DFT results

DFT-r2SCAN run on Li2Be2O3 [C2/c] finished: nearest-neighbour bond length d(Be–O) = 1.60 Å, nearest-neighbour bond length d(Li–O) = 1.91 Å